Simulation summary

## (001)-oriented polar orthorhombic HfO2 (space group Pca2_1) between short-circuited titanium-terminated TiN(111) electrodes, monodomain film of 10 cation layers, rocksalt TiN electrodes strained to the film lattice, sharp interfaces, P relative to cubic fluorite
PBEsol with a finer k-mesh on r2SCAN+rVV10 geometries results
remark: the same calculation in r2SCAN+rVV10 missed its lab check; includes any change in the interface's bonding
ΔΦB for electrons (P away from electrode − P toward electrode): -0.08 eV

## short-circuited MoSi2(110)/wurtzite Al0.86Sc0.14N(0001)/MoSi2(110) capacitor, 8 cation planes thick, ordered alloy with zigzag chains of the rarer cation, tetragonal MoSi2 strained to fit the film, abrupt single-domain model
PBEsol on r2SCAN+rVV10 geometries results
remark: the same calculation in r2SCAN+rVV10 missed its lab check; the electrode is strained by up to 7.5%; an electrode reconstructed; includes any change in the interface's bonding
ΔΦB for electrons (P away from electrode − P toward electrode): -0.24 eV

## a shorted capacitor of tetragonal (P4mm) PbZr0.5Ti0.5O3 (001) between Al(001) electrodes, 16 cation planes thick, ending in (Zr,Ti)O2 below and PbO above, ordered alloy, fcc Al strained to fit the film, abrupt single-domain model, at the top electrode
TASK on r2SCAN+rVV10 geometries results
remark: the same calculation in r2SCAN+rVV10 missed its lab check; an electrode reconstructed; carriers spilled into the film in r2SCAN+rVV10, so barriers and fields reflect a pinned band edge, not the interface; includes any change in the interface's bonding
ΔΦB for electrons (P away from electrode − P toward electrode): 0.48 eV

## ferroelectric orthorhombic (Pca2_1) HfO2(111) sandwiched between short-circuited Cr(111) electrodes, ferroelectric thickness 6 cation layers, mismatch strain applied to the bcc Cr metal, abrupt junctions, one domain, P referred to centrosymmetric cubic fluorite
LDA on r2SCAN+rVV10 geometries results
remark: the same calculation in r2SCAN+rVV10 missed its lab check; the electrode is strained by up to 5.6%; sensitive to spin; includes any change in the interface's bonding
ΔΦB for electrons (P away from electrode − P toward electrode): -0.39 eV